MACE-MPA-0 (machine-learned potential) predicts that BaAgI3 (space group C2/m, no. 12) has a bulk modulus of 16 GPa.
DFT (PBEsol) gives TaMn5Al4 (space group P4/mmm) a bulk modulus of 176 GPa.